We ran r²SCAN on an In atom (bonded to 5 O and 1 H; to 5 O without the defect; 1.94 Å from the defect) at interstitial H (charge -1; as H on metal; nearest metals Zn at 1.7 Å, In at 1.9 Å, Ga at 2.9 Å, In at 3.1 Å and Ga at 3.5 Å) in melt-quenched amorphous InGaZnO$_4$ (quench rate 270 K/ps) (remark: not checked against measurements; a learned potential made the glass; usually not the lowest form at this charge; includes a lasting rearrangement of the glass; without the cell's charged background, about 0.2 eV higher per unit of positive charge; with the core hole its sign may differ) and found that its initial-state indium 1s core-electron binding energy minus its mean value in the film without defects is 0.10 eV and its initial-state indium 1s core-electron binding energy minus that of the same atom without the defect is -0.27 eV.

When an In atom (bonded to 6 O; 3.22 Å from the defect) at interstitial H (charge +1; as a hydroxyl; nearest metals In at 2.7 Å, In at 2.8 Å, In at 3.1 Å, In at 3.2 Å and In at 3.2 Å) in non-crystalline In$_2$O$_3$ is calculated with r²SCAN (remark: not checked against measurements; a learned potential made the glass; includes a lasting rearrangement of the glass; without the cell's charged background, about 0.2 eV higher per unit of positive charge; with the core hole its sign may differ), the initial-state indium 1s core-electron binding energy minus its mean value in the film without defects is -0.21 eV and the initial-state indium 1s core-electron binding energy minus that of the same atom without the defect is 0.07 eV.